First-principles data

Calculations on BaZr4N6 (P21/m) with DFT-r2SCAN yield a net spin moment of 0.0 μ_B/atom.

Calculations on Mg on Al's site in chalcopyrite CuAlS2 (I-42d) with the study of a defect in DD-RSH-CAM (with r2SCAN+rVV10's lattice and size correction) yield a DD-RSH-CAM acceptor ionisation energy of the defect, measured from the valence band edge of 1.41 eV and a deepest defect level from the nearest band edge (DD-RSH-CAM) of 1.41 eV.